Calculated properties

When La3AsP (C2/m) is calculated with MACE-MPA-0 (machine-learned potential), the isotropic aggregate VS is 1.682 km s⁻¹ and the elastic-constant Debye temperature TD is 174.8 K.